Simulation summary

Task: estimate the revPBE result for ZrLu₂N₂S₂ (space group P6̄m2, #187).
Answer: orientationally averaged effective hole mass (harmonic average) 0.272 mₑ

Q: What does PBEsol give for ordered Ga₀.₅Al₀.₅As (space group Pmc2₁, #26)?
A: The orientationally averaged effective hole mass (harmonic average) is 0.184 mₑ.

Q: What does RPBE+U give for gamma-CuI (space group F-43m) (+2% biaxial strain in the (111) plane)?
A: The orientationally averaged effective hole mass (harmonic average) is 0.601 mₑ, the E(ε) − E(0) is 3.896 meV/atom and the average of the two in-plane principal stresses (tension taken as positive) is 1.037 GPa.
As measured, unstrained CuI (γ, F-43m) has a hole mass of 1.4 m_e.

Q: What does PBEsol give for In₃ScO₆ (space group R3, #146) (+1% axial strain in the [112̄0] direction) (remark: doubtful)?
A: The orientationally averaged effective hole mass (harmonic average) is 1.886 mₑ.

Task: estimate the PBE result for ilmenite KSbO₃ (remark: doubtful).
Answer: orientationally averaged effective hole mass (harmonic average) 4.131 mₑ

Q: What does PBE+D3(BJ) give for WMoS2Se2 (space group P3m1) (-0.5% biaxial strain in the (0001) plane)?
A: The orientationally averaged effective hole mass (harmonic average) is 0.787 mₑ.

Task: estimate the PBEsol result for Al₂O₃ (space group R3̄, #148) (+2% axial strain in the [0001] direction) (remark: doubtful).
Answer: orientationally averaged effective hole mass (harmonic average) 2.071 mₑ

Q: What does PBE+D3(BJ) give for Ga₃In₅Te₃Se₅ (space group Cm, #8) (uniaxial strain ∥ [010]: -3%, transverse dimensions constant)?
A: The orientationally averaged effective hole mass (harmonic average) is 0.126 mₑ, the E(ε) − E(0) is 5.914 meV/atom and the σ_uniaxial (tensile > 0) is -2.144 GPa.

Q: What does r2SCAN+D3(BJ) give for ZnCdMgS₃ (space group P3m1, #156) (under biaxial strain of +2.4% in the (0001) plane, other dimensions fixed)?
A: The orientationally averaged effective hole mass (harmonic average) is 0.566 mₑ.

Task: estimate the LDA result for CuLiCl₂ (space group R3̄m, #166) (at 3 GPa).
Answer: orientationally averaged effective hole mass (harmonic average) 1.499 mₑ

Q: What does PBE give for ScGe₂NbO₈ (space group I4̄, #82) (remark: doubtful)?
A: The orientationally averaged effective hole mass (harmonic average) is 2.489 mₑ.

Task: estimate the GFN1-xTB (tight binding) result for ordered W₀.₂₅Mo₀.₇₅S₂ (space group Pmm2, #25) (+1% (010) biaxial strain) (remark: doubtful: it relaxed to a cell whose proportions differ from the given one's by over 8%).
Answer: orientationally averaged effective hole mass (harmonic average) 0.900 mₑ, E(ε) − E(0) 2.150 meV/atom and average of the two in-plane principal stresses (tension taken as positive) 1.935 GPa